c-Si, Se(Si)-V(Si) pair, charge -1, spin 1/2, about Cs symmetry, nucleus: Si with 4 Si at 2.36 Å, 4.05 Å from the atom with the most spin, mean of 2 alike | DD-PBE0 on HSE06 geometries (remark: sensitive to the k-mesh; rough, as it's sensitive to the k-mesh; the isotropic part lacks core polarization) | ²⁹Si isotropic hyperfine coupling constant -15.0 MHz | b(²⁹Si) (A∥ = a + 2b) -2.13 MHz